With r2SCAN+rVV10, we obtain for the (331) C15 Laves phase BaPd₂ surface an E_surf of 1.15 J m⁻².
With r2SCAN+rVV10, we obtain for the (101) LiCa₂Y₂AsS₄ surface in C2/m an E_surf of 0.71 J m⁻².
With r²SCAN, we obtain for the (001) Ba₃Au₄Al₄ surface in Immm an E_surf of 0.75 J m⁻².
With r2SCAN+rVV10, we obtain for the (0001) LiYCd₂Te₄ surface in P3̄m1 (remark: may be polar) an E_surf of 0.74 J m⁻².
With r2SCAN+rVV10, we obtain for the (100) Se₈S surface in C2 an E_surf of 0.18 J m⁻².
Calculations on the (112̄0) LiNiGa surface in P3̄m1 (spin-unpolarized) with r²SCAN yield an E_surf of 1.24 J m⁻².
With r2SCAN+rVV10, we obtain for the (202̄5) AlGe₈As surface in R3m (remark: may be polar) an E_surf of 1.35 J m⁻².
Calculations on the (110) Tl₃AsTe₃ surface in P2₁3 with r2SCAN+rVV10 yield an E_surf of 0.34 J m⁻².
With r2SCAN+U, we obtain for the (100) surface of CaMn3O4 in Pm-3m an E_surf of 0.75 J m⁻².
Calculations on the (011) Ca₂ReC₂ surface in Pnma with GGA-PBEsol yield an E_surf of 1.01 J m⁻².
Calculations on the (10-11) surface of Ba3HfTa2S9 in P63/mmc with r²SCAN yield an E_surf of 0.61 J m⁻².
With r²SCAN, we obtain for the (101) TaW surface in P4/nmm an E_surf of 3.43 J m⁻².
With r²SCAN, we obtain for the (202̄3) WSiC₂ surface in P6₃mc an E_surf of 2.54 J m⁻².
Calculations on the (001) surface of Zn(OH)2·H2O in P1 with r²SCAN yield an E_surf of 0.34 J m⁻².
With r²SCAN, we obtain for the (011̄5) LaNdRhIrO₆ surface in R3 (remark: may be polar) an E_surf of 1.52 J m⁻².
Calculations on the (100) surface of LiGaSiSe4 in I-4 with r2SCAN+rVV10 yield an E_surf of 0.63 J m⁻².
Calculations on the (111) NiRuAl₂ surface in Fm3̄m (spin-unpolarized) with r²SCAN yield an E_surf of 2.36 J m⁻².
With GGA-PBEsol, we obtain for the (100) Sr₃LaO₄ surface in Pm3̄m an E_surf of 0.68 J m⁻².
With r²SCAN, we obtain for the (001) MgHgZnP₂ surface in I4₁/acd an E_surf of 0.52 J m⁻².
Calculations on the (010) Ca₃IrN₃ surface in Cmcm with r²SCAN yield an E_surf of 0.54 J m⁻².
Calculations on the (110) C2A surface in Ima2 with r²SCAN yield an E_surf of 1.53 J m⁻².
Calculations on the (101) ordered Hg₀.₅Zn₀.₅I₂ surface in I4₁cd with r²SCAN (remark: may be polar) yield an E_surf of 0.13 J m⁻².
With r²SCAN, we obtain for the (001) silicon(IV) oxide surface in Cc (remark: may be polar) an E_surf of 1.43 J m⁻². As measured, SiO2 (phase not stated) has a mean surface energy of 0.287 J/m² (surface free energy in vacuo).
With r2SCAN+rVV10, we obtain for the (211) CuSb₂ surface in Fm3̄m an E_surf of 0.46 J m⁻².